Task: estimate the PBEsol result for tetragonal YAu4Ag2 (space group I4/mmm).
Answer: bulk modulus 129 GPa

Task: estimate the LDA result for AgCd2InO4 (space group I-42m).
Answer: bulk modulus 122 GPa

Task: estimate the PBEsol result for hexagonal IrCu3 (space group P63/mmc).
Answer: bulk modulus 212 GPa

Q: What does PBEsol give for tetragonal Zr2TaIn (space group P4/mmm)?
A: The bulk modulus is 120 GPa.

Q: What does PET-OMAD-S (machine-learned potential) give for PbCdSTe (space group R3m)?
A: The bulk modulus is 20 GPa.

Task: estimate the PBEsol result for monoclinic TaMo2N (space group C2/m).
Answer: bulk modulus 294 GPa

Task: estimate the PET-OMat-S (machine-learned potential) result for HfPdTe4 (space group P-3m1).
Answer: bulk modulus 23 GPa

Task: estimate the PBEsol result for antiperovskite Co3CuN.
Answer: bulk modulus 233 GPa